According to HSE06+D3(BJ), a substitutional Cl impurity at the Se site (site 1 of 5) in monoclinic Sn3GeS3Se5 (Pm) (substitution level 1/10) has a calculated widest gap near the Fermi level of 0.972 eV and a calculated gap between filled and empty levels of 0.000 eV.

At the GW (G₀W₀@r2SCAN) level, a substitutional Te impurity at the S site in wurtzite ZnS (12.5% Te doping) shows a calculated widest gap near the Fermi level of 2.861 eV and a calculated gap between filled and empty levels of 2.861 eV. When undoped ZnS (2H, P63mc) is measured, the band gap is 3.91 eV (2 K, gap at Gamma).